First-principles data

formula & space group & system & theory & calculated band gap [eV] \\
\hline
BiFrNa2 (100) & #59 & 8.2 Å film & PBEsol & 0.00 \\
Ga2AlB2As5 & Cm & (010) surface, 5.6 Å film & HISS & 1.03 \\
LiTiSi2O6 & C2/c & (110) surface, 12.6 Å film & r2SCAN & 0.17 \\
H4Hf4I4SeTe3 & #160 & - & evGW0@r2SCAN & 2.46 \\